DFT results

- VSi5C5Sn (space group Cm): DFT-PBEsol magnetic moment 0.04 μB/atom
- manganese selenide (space group I-4m2), under biaxial strain of +2% in the (110) plane: SCAN magnetic moment 0.00 μB/atom